First-principles data

According to DFT-r2SCAN, Ag2W2O7 [Fd-3m] has a bulk modulus B of 184 GPa.
According to r²SCAN+rVV10, Na2Zn7Sn2As8 [Pm] has a net magnetization of 0.00 μ_B/atom.
At the r²SCAN+rVV10 level, HgBe2Te3 [Cmc21] shows an elastic shear modulus of 30 GPa and an E of 75 GPa.
According to DFT-r2SCAN, SnBe₂SiN₄ [No. 82] has a formation energy of -0.87 eV per atom.
At the r²SCAN+rVV10 level, Al₆LiSb₆Br [No. 31] shows an elastic shear modulus of 21 GPa and an E of 54 GPa.
According to DFT-HSE06, InBiBa₂SeS₄ [No. 36] has a calculated band gap of 2.40 eV.
At the r²SCAN+rVV10 level, a (131) slab of BiSn₂Ca [No. 63] shows an E_vac − EF of 3.92 eV.
At the DFT-r2SCAN level, Mg₇Sr₂As₆ [No. 162] shows a net magnetization of 0.00 μ_B/atom.